DFT results

formula & space group & case & functional & result \\
\hline
GaScIn2N4 & C2/m, no. 12 & - & DFT (r2SCAN) & mass per unit volume 7.197 g/cc; mean nearest-neighbour distance 2.214 Å; lattice parameter a 10.57 Å; cell length b 3.197 Å; c 5.544 Å; cell angle beta (conventional cell) 99.72 deg \\
Sc2SbP & P63/mmc & - & hybrid DFT (HSE06) & E_form -1.40 eV/atom \\
Sn2GePb5 & Pm, no. 6 & - & DFT (r2SCAN) & lowest Γ-point phonon frequency excluding acoustic modes (imaginary reported as negative) 10.10 cm-1 \\
Ag4O3 & I41/amd, no. 141 & using the Cu4O3 cell parameters & BEEF-vdW & density of states within about 0.4 eV of the Fermi energy 0.390 states/eV per atom \\
AgGaCl3Br & P1, no. 1 & under uniaxial strain of +1% in the [100] direction & DFT (r2SCAN) & lowest Γ-point phonon frequency excluding acoustic modes (imaginary reported as negative) 26.92 cm-1 \\
Hf4Al2Si3Ge & Cm, no. 8 & - & DFT (PBEsol) & E_form -0.67 eV/atom \\
SrZnB2O5 & C2 & - & DFT (PBEsol) & ΘD (elastic) 392.1 K \\
CdZnPb2As4 & I-4, no. 82 & using the CdZnPb2Sb4 cell parameters & optB88-vdW & calculated bandgap energy 0.00 eV \\